{"formula": "reaction Ir(EtCp)(cod)* → Ir(cyclo[C(CHCH3)CHCHCHCH])(cod)* + H* on Ir(111)", "case": "cod: 1,5-cyclooctadiene", "xc": "harmonic transition-state theory on r2SCAN+rVV10//rev-vdW-DF2", "remark": "the same calculation in rev-vdW-DF2 missed its lab check on barriers; an adsorbate's ring lies on the surface, and has nearly left its metal", "log10 of the backward rate constant in s⁻¹ (300 °C, per site at unit coverages)": -18.4}
{"formula": "O vacancy near the interface of HfO2/SiO2 on Si(001) (model 2)", "case": "2.8 Å into amorphous SiO₂ from interface 3 (second SiO₂/HfO₂ interface), site bonded to 2 Si", "xc": "HSE06 hybrid DFT", "remark": "one site in one model; shallow levels aren't counted", "stable charge across the gap of Si [e]": 0.00}
{"formula": "H-terminated Ge(111) (one H per surface Ge atom)", "case": "etch step (*Ge)SiH3 + HCl(g) → *GeH + SiH3Cl(g) (HCl breaking the last Si-Ge back bond), lateral cell size: 1.25 nm²", "xc": "r2SCAN+rVV10", "zero-point correction to the activation barrier (from the adsorbed state) [eV]": -0.02, "zero-point correction to the transition-state energy (relative to the separated reactants) [eV]": 0.01, "zero-point correction to the adsorption energy before reaction [eV]": 0.03, "zero-point correction to the reaction energy (from the separated reactants to the separated products) [eV]": 0.05}
{"formula": "Zr", "sg": "P63/mmc", "case": "Sn migration by the vacancy mechanism, on Zr's site, paired with a vacancy of Zr", "xc": "optB86b-vdW on r2SCAN geometries", "remark": "not checked against measurements", "migration barrier (within the (001) plane) [eV]": 0.88, "upper bound on the migration barrier (in all three dimensions) [eV]": 1.02, "top of the highest hop in which the guest moves (above the lowest guest-vacancy pair) [eV]": 0.88, "solute-vacancy binding energy (positive if they attract) [eV]": 0.10}
{"formula": "In-Zn-O in the amorphous phase (In:Zn at. ratio 5:1)", "case": "O atom (bonded to 4 In; 3.79 Å from the defect) at interstitial H (charge +1; as a hydroxyl; nearest metals In at 2.6 Å, In at 2.7 Å, In at 2.8 Å, In at 2.9 Å and In at 3.0 Å)", "xc": "LAK on r2SCAN geometries", "remark": "such values missed their lab check; a learned potential made the glass", "quadrupole coupling C_Q of ¹⁷O [MHz]": -3.15}
{"formula": "ordered Hf₀.₅Zr₀.₅O₂", "sg": "No. 7", "case": "Sc substitutional on Hf neighboring a Ta substitutional on Hf, polar orthorhombic phase, Hf and Zr in alternate (001) planes, charge -1, spin 1/2, about C1 symmetry, nucleus: Sc with 7 O at 2.07 to 2.39 Å, part of the defect, 3.52 Å from the atom with the most spin", "xc": "r2SCAN on HSE06 geometries", "remark": "transition-metal guests' couplings missed their lab check", "isotropic ⁴⁵Sc hyperfine coupling a [MHz]": -0.72, "axial ⁴⁵Sc hyperfine coupling b (A∥ = a + 2b) [MHz]": 0.23}
{"formula": "SiHCl on the Si/Ti-terminated C54 TiSi₂(131) surface (a < b < c setting)", "xc": "optB88-vdW//rev-vdW-DF2", "remark": "the same calculation in rev-vdW-DF2 missed its lab check", "formation energy (against SiH4(g), HCl(g) and H2(g)) [eV]": -2.31}
{"formula": "(-111)-oriented monoclinic HfO₂ after surface hydroxylation (2.3 × 10¹⁴ terminal and 2.3 × 10¹⁴ bridging OH groups/cm²)", "case": "reacted SiBr4 (split into Br3Si (on Hf and O) and Br (on Hf)), coverage = 0.76/nm2", "xc": "r2SCAN on r2SCAN+rVV10 geometries", "remark": "other products may be lower", "shift of the vacuum level by the adsorbate (relative to the adsorbate-free surface) [eV]": 0.76}